Simulation summary

| Compound | Space group | Case | Method | Remark | r²SCAN bandgap before the G₀W₀ correction [eV] |
|---|---|---|---|---|---|
| cubic CoO | #225 | start: r²SCAN | DFT (r²SCAN) | - | 0.95 |
| K5Ti2F13 | Cm | - | derived from DFT (r²SCAN) | - | 3.31 |
| In2VTe4 | P-3m1 | start: r²SCAN | DFT (r²SCAN) | - | 0.60 |
| CdAg4K2F16 | #89 | - | derived from DFT (r²SCAN) | - | 2.10 |
| Rb12GaGe4NbS18 | Cm | start: r²SCAN | derived from DFT (r²SCAN) | - | 0.93 |
| K3Ti2NH3OF15 | P1 | - | derived from DFT (r²SCAN) | - | 2.19 |
| Rb2K3Ag4TbCu4F32 | P4 | start: r²SCAN | derived from DFT (r²SCAN) | 4f levels left out | 1.85 |
| beta-FeKSiO4 | - | start: r²SCAN | DFT (r²SCAN) | - | 2.70 |
| K3Si3N5 | #2 | - | derived from DFT (r²SCAN) | - | 2.79 |
| ZnGe2(NH3)2(CH3)2S4 | #24 | start: r²SCAN | derived from DFT (r²SCAN) | - | 3.41 |
| Mn2CrBa2P2O2 | #139 | start: r²SCAN | DFT (r²SCAN) | - | 0.85 |
| beta-SrCN2 | - | - | derived from DFT (r²SCAN) | - | 3.55 |
| double perovskite OsFeCa2O6 | - | start: r²SCAN | DFT (r²SCAN) | - | 0.99 |
| RbKAgO4N | #3 | - | derived from DFT (r²SCAN) | - | 1.08 |
| TiCs4F10 | #5 | - | derived from DFT (r²SCAN) | - | 1.92 |
| FeBiSr2O6 | #14 | start: r²SCAN | DFT (r²SCAN) | - | 0.58 |
| 2H-FeCuO2 | #194 | start: r²SCAN | DFT (r²SCAN) | - | 0.65 |
| LuTe2 | C2/m | - | derived from DFT (r²SCAN) | - | 1.10 |